Li2MnSnSe4 (space group I-4, no. 82), -1.5% biaxial strain in the (110) plane
functional: HSE06
net moment: 0.00 μB per atom

Nb2Ir3Co3 (space group P-6m2, no. 187), on the lattice of Mo2Ir3Co3
functional: mTASK
net moment: 0.46 μB per atom

VSn2 (space group P6422), on the lattice of NbSn2
functional: vdW-DF-cx
net moment: 0.22 μB per atom

ε-cobalt metal (space group P4_132, no. 213), -1.2% biaxial strain in the (001) plane
functional: HISS
net moment: 1.84 μB per atom
measured: unstrained Co (close-packed): saturation moment per atom = 1.7 μB

LaCoPtSi2 (space group P4/nmm)
functional: HSE03
net moment: 0.16 μB per atom

VFeCoGa (space group F-43m, no. 216), +1.6% uniaxial strain along [001], other dimensions held
functional: PBEsol
net moment: 0.24 μB per atom

wurtz-stannite Cu2FeSiS4, spins parallel
functional: B1WC
net moment: 0.50 μB per atom

Co2NiPd3 (space group P3m1, no. 156), on the lattice of Co2NiCu3
functional: PBEsol
net moment: 0.83 μB per atom